DFT results

ScCu2N2Cl (space group P-6m2, #187) was studied in PBEsol, where its density of states within about 0.4 eV of the Fermi level equals 0.776 states/eV per atom.
Within PBEsol, the (11-20) wurtzite indium nitride surface (space group P63mc, #186) (5.3-Å-thick slab) is found to have an electron affinity of 4.9 eV. Experimentally, InN (P63mc) has an electron affinity of 5.8 eV.
Au6AsPS6 (space group R3, #146) was studied in r2SCAN (remark: doubtful: it includes the strain energy of another functional's geometry), where its formation energy equals -0.1 eV per atom.
Within AM05, phosphorus on the silicon site (P_{Si}) (next to 1 Ge and 3 Si) in ordered Ge0.125Si0.875 (space group P-43m, #215) (1 of 28 replaced) (remark: doubtful: it includes the strain energy of another functional's geometry) is found to have a substitution energy of 0.3 eV.
Within PBEsol, lead on the indium site (Pb_{In}) in ordered In0.5Al0.5As0.5Sb0.5 (space group P3m1, #156) (1 of 9 replaced) is found to have a lattice constant a of 4.345 Å, a lattice constant c of 7.100 Å, a mean distance from the doped site to its 4 nearest neighbours of 2.823 Å and a change in volume per atom of 1.025 %.
Within r2SCAN, neutral antimony on the arsenic site (Sb_{As}) (site 2 of 3) in ordered In0.5Ga0.5As0.75Sb0.25 (space group P1, #1) (cell size N_atoms = 32) is found to have a calculated gap between filled and empty levels of 0.024 eV.
Within r²SCAN+D3(BJ), a 2D sheet of SiS2 (silicon disulfide) (space group P42/nmc, #137) (4L) is found to have a cleavage energy of 0.3 J/m².
Chlorine on the oxygen site (Cl_{O}) (site 3 of 5) in TiO2 (titanium dioxide) (space group C2, #5) (1 of 16 replaced) was studied in HSE06, where its calculated widest gap near the Fermi level equals 3.758 eV, its calculated gap between filled and empty levels equals 1.063 eV, its net spin moment of the cell equals 1 μB and its largest spin moment on one atom equals 0.491 μB. As measured, undoped TiO2 (anatase, I41/amd) has a band gap of 3.18 eV.
Within PBE+D3(BJ), a 2D sheet of β-gallium telluride (2L) is found to have a cleavage energy of 0.3 J/m².
Within r2SCAN, a neutral H interstitial in beta-Ge3N4 (space group P63/m) (28-atom cell, N-rich) (remark: doubtful: it includes the strain energy of another functional's geometry) is found to have a formation energy of 2.5 eV.
the (010) ordered Sn0.5Ge0.5Te surface (space group Cm, #8) (8.6-Å-thick slab) was studied in PBE, where its surface energy equals 0.2 J/m².
Within r2SCAN, a (11-20)-oriented film of CdS (cadmium sulphide) (thickness ≈ 8 Å, Te substituted for the outermost S) is found to have an ionization energy of 6.0 eV.
GdFeO3-type barium zirconium sulfide was studied in r2SCAN, where its volume equals 25 Å³ per atom.
the (001) cubic scandium nitride surface (9.0-Å-thick slab) was studied in PW91 (remark: doubtful: the gap is so narrow that the bands may be crossed or inverted), where its calculated band gap equals 0.1 eV. Experiment gives bulk ScN (Fm-3m) a band gap of 0.9 eV.
AlIn3Ga2As6 (space group P1, #1) was studied in PET-OMat-S (machine-learned potential), where its formation energy equals -0.3 eV per atom.
Within LDA, the (11-20) BeGePAs surface (space group R3m, #160) (5.7-Å-thick slab) is found to have a work function of 5.6 eV.